crystal; system; theory; remark; result
bare TiC(100); HfCl4 adsorbed, 1.21 nm² cell; r2SCAN+rVV10; -; "shortest distance from the molecule's Hf to the surface's C 2.09 Å; shortest distance from the molecule's Cl to the surface's Ti 2.65 Å; elongation of the molecule's most stretched Hf-Cl bond on adsorption 6 %; net Bader charge of the adsorbed molecule -0.47 e"
gas-phase dissociation n-C6H14⁺ → CH3CHCH2CH2CH2CH3⁺ + H; parent molecule: hexane; ωB97M-V//ωB97X-D3(BJ); not checked against measurements; dissociation energy at 0 K 1.19 eV
gas-phase ligand exchange Rh(cod)Cp + AlH3 → RhH(cod) + AlH2Cp; cod: 1,5-cyclooctadiene; ωB97M-V//ωB97X-D3(BJ); "not checked against measurements; one step's saddle wasn't found in DFT"; transition-state enthalpy at 298 K (relative to the separated reactants, singlet path, step 1 of 2) 9.2 kJ/mol
Σ13 (320)[001] symmetric tilt grain boundary in diamond-cubic C; -; DFT (r2SCAN); not checked against measurements; "work of separation to the crystal's plain, relaxed faces 7.92 J/m²; work of cleaving the perfect crystal on the boundary's planes 11.76 J/m²"
β-Si3N4(0001) with 6.0 NH2 and 6.0 NH per nm²; band of the N-H stretch of weakly hydrogen-bonded NH bonded to two Si (one mode per cell) at the reacting site before the step N-H* + SiMe2(NMe2)2 → N-SiMe2(NMe2)* + HNMe2, 1.5 nm² cell; rev-vdW-DF2; such values missed their lab check in r2SCAN+rVV10; harmonic wavenumber 3261 cm-1
Al₀.₇₅Sc₀.₂₅N (wurtzite), Y content 4.17% of cation sites; zero stress, one Al₃₄Sc₁₂Y₂N₄₈ special quasirandom structure (SQS); r2SCAN+rVV10; -; "effective coordination number of Al 4.0; mean bond length of Al 1.905 Å; effective coordination number of Sc 4.0; mean bond length of Sc 2.080 Å; effective coordination number of Y 4.0; mean bond length of Y 2.201 Å"
gas-phase dissociation OsMe2 → OsMe + CH3; -; B2GP-PLYP-D3(BJ)//ωB97X-D3(BJ); not checked against measurements; bond dissociation energy at 0 K 2.70 eV
aqueous-phase [MoF₄(H₂O)₂]−; geometry: octahedral, multiplicity: 4; ωB97M-V/SMD//B3LYP-D4 with no outer waters; -; "lowest Wiberg bond order from Mo to F 0.44; highest Wiberg bond order from Mo to F 0.49; Wiberg bond order from Mo to water 0.27"
gas-phase dissociation SbCl2(OMe)⁻ → SbCl(OMe)⁻ + Cl; -; ωB97M-V//ωB97X-D3(BJ); not checked against measurements; dissociation energy at 0 K 3.49 eV
amorphous SiO₂ surface with an OH density of 4.1 nm⁻²; "reaction O-H* + HfCl4 → O-HfCl3* + HCl at a full inhibitor layer of butanoic acid (bound by nPrCOOH + OH* → C4H7O2* + H2O; 3.4 per nm²), less one molecule per cell,, supercell area 1.45 nm², p_gas = 10 Pa"; transition-state theory on rev-vdW-DF2//r2SCAN+rVV10; "not checked against measurements; one patch of a glass that a learned potential made; the separated products may be too high; the slab has a lower form; with estimated vibrations"; "Arrhenius activation energy of desorption of the gaseous product (250 °C) 0.47 eV; log10 of the rate constant of desorption of the gaseous product in s⁻¹ (250 °C) 11.1"
aqueous oxidation of the Si-H bond of Si(OH)-H on an edge of a ten-atom cage cut from silicon and capped with H, as on a (100) face (a cluster model of silicon) by peracetic acid; 3 additional explicit water molecules, 1 M etchant, stepwise oxidation; ωB97M-V/C-PCM//B3LYP-D4; this method missed its lab check; "Gibbs energy of the reactant complex relative to the separated reactants (25 °C) 22.0 kJ/mol; Gibbs energy of the first transition state relative to the separated reactants (Si-O forms and 3 H transfers, 25 °C) 85.2 kJ/mol; Gibbs energy of the intermediate relative to the separated reactants (adduct, 25 °C) 37.9 kJ/mol; Gibbs energy of the second transition state relative to the separated reactants (H-O forms, Si-H breaks, O-O breaks and 3 H transfers, 25 °C) 109.6 kJ/mol; Gibbs energy of the product complex relative to the separated reactants (25 °C) -413.6 kJ/mol"
(2×1)-reconstructed Si₀.₅Ge₀.₅(100) with each dimer atom capped by one H; reaction Ge-H* + Si2H6 → Ge-SiH2(SiH3)* + H2, simulation cell cross-section 1.22 nm²; ωB97M-V//r2SCAN+rVV10; "not checked against measurements; one random arrangement of the alloy"; "reaction energy (from the separated reactants to the adsorbed products) -0.48 eV; reaction energy (from the separated reactants to the separated products) -0.45 eV; desorption energy of the gaseous product 0.03 eV"
clean RuAl(110) slab; C atom (bonded to H, C and 2 Co) of intact adsorbed dicobalt hexacarbonyl tert-butylacetylene, surface concentration Γ = 1.00 nm⁻²; r2SCAN ΔSCF on r2SCAN+rVV10 geometries; "not checked against measurements; at best metastable, as a reacted form is lower"; "core-level C 1s binding-energy shift (relative to C bonded to H, C and 2 Co in gaseous CCTBA, after adding the adsorbate-free surface's work function) -1.99 eV; initial-state part of the C 1s shift (relative to C bonded to H, C and 2 Co in gaseous CCTBA, after adding the adsorbate-free surface's work function) -0.16 eV; final-state (screening) part of the C 1s shift (relative to C bonded to H, C and 2 Co in gaseous CCTBA, after adding the adsorbate-free surface's work function) -1.83 eV"
one N atom filling a monovacancy 3.1 Å beneath the W(100) surface; structural relaxation displaces nitrogen from the site; rev-vdW-DF2; -; "height of N above the clean surface's top atoms -4.37 Å; displacement of N from the lattice site 1.30 Å; distance from N to the nearest W 2.05 Å; Bader charge of N -1.38 e; largest displacement of a host atom 0.19 Å"
GaN(0001), with three F for every four top Ga atoms; band of the Ga-F stretch of F bonded to Ga (3 modes per cell), supercell cross-section 1.0 nm²; rev-vdW-DF2; "not checked against measurements; the slab has an unscreened polarization field"; infrared intensity (per cell, field normal to the surface) 76 km/mol
bare amorphous InGaZnO4; "etch step *OH + *OH → *O + H2O(g) (H2O forming from OH and a neighbouring OH; once the site has reacted with 2 HF), 1.16 nm² cell"; r2SCAN+rVV10; "one patch of a glass that a learned potential made; the saddle covers only a later part of the step"; "Bader charge of the reacting In atom at the transition state 1.92 e; Bader charge of the reacting Ga atom at the transition state 1.91 e; Bader charge of the reacting H atom at the transition state 0.64 e"
Si₃₂C₁₆O₄₈H₃₂ model of organosilicate glass (SiCOH) in which one bridge in four is CH₂; reaction Si-C + H2O → Si-OH + H-C of one molecule with one Si-C bond, scission of a representative 1.86 Å bond, with 3 O and 1 C around the attacked silicon and 2 H and 2 Si around the leaving carbon, whose other bonds lie 106°, 109° and 117° from it; r2SCAN+rVV10; "not checked against measurements; the glass is a bond-switching model"; energy of the molecule beside the bond before it reacts (relative to the free gas and the empty glass) -0.45 eV
product complex of the gas-phase protolysis Ni(CH2CHCH2)Cp + HCl → Ni(CH2CHCH2)Cl + CpH; singlet state; ωB97X-D3(BJ); -; "Ni-C distance (bond that the reaction breaks) 2.16 Å; Ni-C Mayer bond order (bond that the reaction breaks) 0.80; H-Cl distance (bond that the reaction breaks) 4.95 Å; H-Cl Mayer bond order (bond that the reaction breaks) 0.00; Ni-Cl distance (bond that the reaction forms) 2.18 Å; Ni-Cl Mayer bond order (bond that the reaction forms) 0.80"
the gas-phase dissociation MoCl(OEt) → MoCl + OEt; -; r2SCAN-D4//ωB97X-D3(BJ); "not checked against measurements; a structure keeps a stray imaginary mode"; bond dissociation energy at 0 K 3.46 eV
Al₂O₃ (amorphous); reaction Al-O + HCl → Al-Cl + H-O of one molecule with one Al-O bond, attack on the Al of an AlO4 unit at one 1.77 Å bond chosen for a low saddle point, leaving O shared by 3 Al at 91° and 138° to that bond; r2SCAN+rVV10; "a learned potential made the glass; other bonds change too; the molecule falls apart with next to no barrier; the attacked bond doesn't fully break"; zero-point correction to the reaction energy (from the free gas and the empty glass) 0.15 eV
aqueous equilibrium [WO3(OH)]⁻ + Cl⁻ + H2O + H⁺ ⇌ [WO2Cl(OH)2(H2O)]⁻; -; PBE0-D3(BJ)/SMD//B3LYP-D4 with no outer waters and a literature proton hydration energy; not checked against measurements, and ωB97M-V/SMD's mean absolute error on binding constants is 8.1 log units; log10 of the equilibrium constant at 25 °C 6.1
clean, flat fcc Rh(110) surface; (1×1) surface cell; LAK + Boltzmann transport; the same calculation in r2SCAN missed its lab check; "diffuseness 1 - p of electron scattering (share of drift momentum lost, 0 if specular) 0.536; added resistivity times thickness per surface of a thick film (averaged over current directions) 3.19 μΩ cm nm; added resistivity times thickness per surface of a thick film (current along [1-10]) 2.54 μΩ cm nm; added resistivity times thickness per surface of a thick film (current along [001]) 3.84 μΩ cm nm; diffuseness 1 - p of electron scattering (share of drift momentum lost, 0 if specular) (before relaxation) 0.621; added resistivity times thickness per surface of a thick film (if it were fully diffuse) 5.95 μΩ cm nm"
Cl on the Al site at the (112)[1-10] symmetric tilt grain boundary in θ-CuAl2; one solute atom per 0.83 nm²; DFT (r2SCAN); "not checked against measurements; the fracture surfaces are metastable"; "Rice-Wang change in the work of separation per solute atom (negative if embrittling) (solute left where the cleavage finds it) -2.22 eV; change in the work of separation per area (solute left where the cleavage finds it) -0.43 J/m²; free-surface segregation energy from a substitutional site in bulk CuAl2 (negative if bound) (solute left where the cleavage finds it) -3.08 eV"
B2H6 adsorbed on bare CoSi2(111), ending in a Si-Co-Si trilayer; coverage 0.91 per nm², intact; r2SCAN+rVV10; at best metastable, as a reacted form is lower in r2SCAN+rVV10; "net Bader charge on the adsorbate -0.04 e; work function change on adsorption -0.04 eV"